Formula  Space group  Method  Opposite-spin valence band edge below the VBM [eV]  Spin splitting between the conduction band edges [eV]
PuMgO4  P2_1/c, monoclinic  r2SCAN+U  0.56  0.88
CaMnTi(PO4)3  Cc  r2SCAN+U  0.92  1.09
Rb4CuPu3O12  P1  r2SCAN+U  0.03  0.34
NpKF6  P-31c, trigonal  r2SCAN+U  2.13  0.53